Computed values

r2SCAN run on Y13Gd3O24 [C2, No. 5] finished: specific isochoric heat capacity cv at T = 298 K = 0.403 J/g·K
r2SCAN+SOC run on Tl4O3 [P2_1/m, No. 11] (remark: The undoped crystal's own electrons and holes change the coefficient by 10 μV/K or more up to 10¹⁹ per cm³ at 900 K, and the second set's often at heavier doping and lower temperature too. Those values hang on the gap, and on giving electrons and holes the same relaxation time. r2SCAN usually makes a gap too narrow. HSE06 gives these bands a gap of 1.19 eV) finished: equilibrium electron-hole pair density of the undoped crystal at 600 K = 1e+16 per cm³, equilibrium electron-hole pair density of the undoped crystal at 900 K = 4.1e+17 per cm³
r2SCAN+SOC run on TaNiP2 [Pnma] (remark: The undoped crystal's own electrons and holes change the coefficient by 10 μV/K or more up to 10²¹ per cm³ at 300 K, up to 10²¹ at 600 K and up to 10²¹ at 900 K, and the second set's often at heavier doping and lower temperature too. Those values hang on the overlap, and on giving electrons and holes the same relaxation time. r2SCAN can close a real gap) finished: undoped electrical conductivity over relaxation time along the c axis at 300 K = 110 ×10¹⁸ per Ω m s, undoped electrical conductivity over relaxation time along the c axis at 600 K = 100 ×10¹⁸ per Ω m s, undoped electrical conductivity over relaxation time along the c axis at 900 K = 100 ×10¹⁸ per Ω m s
r2SCAN+rVV10 and r2SCAN run on caesium tellurite (Cs2TeO3) [P321, No. 150] finished: Raman shift Δν̃ of the most intense peak = 767 cm⁻¹, percentage contribution of the strongest mode to the total integrated Raman intensity = 42, Raman scattering efficiency S of the strongest mode = 140 ×10⁻⁹ per cm per sr, total Raman efficiency S_tot = 330 ×10⁻⁹ per cm per sr, average electronic contribution to the dielectric constant = 2.88